{"formula": "Ga2MoO5", "sg": "C2/c", "xc": "r2SCAN", "remark": "the magnetic order is undecided", "magnetic moment [μB per atom]": 0.1}